DFT results

## Si: silicon with 1 C, 1 O and 1 H added, in charge state −1, structure aa8f55
r2SCAN meta-GGA results
energy referenced to the starting point: -0.47 eV